## hexagonal WC (10-10)/cubic Cs2ZrCl6 (100)
r2SCAN+rVV10 results
minimum atom–atom distance between film and substrate: 3.37 Å
interfacial dipole shift: 0.402 eV

## hexagonal Ta4AlC3 (0001)/rhombohedral Ga2O3 (01-12), fit 2
r2SCAN+rVV10 results
minimum atom–atom distance between film and substrate: 2.13 Å
interfacial dipole shift: 0.863 eV

## cubic HfMo2 (100)/tetragonal HfO2 (100)
r2SCAN+rVV10 results
minimum atom–atom distance between film and substrate: 1.98 Å
interfacial dipole shift: 0.706 eV

## TiO2 (112) [I4_1/amd]/tetragonal Cu2ZnSnS4 (100)
r2SCAN+rVV10 results
minimum atom–atom distance between film and substrate: 1.99 Å

## cubic NiAl (110)/orthorhombic YScO3 (001)
r2SCAN+rVV10 results
minimum atom–atom distance between film and substrate: 1.83 Å
interfacial dipole shift: 1.41 eV

## hexagonal Cd (0001)/monoclinic Ni3Sn4 (100)
r2SCAN+rVV10 results
minimum atom–atom distance between film and substrate: 2.57 Å

## orthorhombic TiSi (001)/tetragonal HgCdTe2 (100) [zincblende (110)]
r2SCAN+rVV10 results
minimum atom–atom distance between film and substrate: 2.66 Å
interfacial dipole shift: -0.386 eV

## cubic Cu (111)/cubic SrSe (100)
r2SCAN+rVV10 results
minimum atom–atom distance between film and substrate: 2.55 Å
interfacial dipole shift: 2.08 eV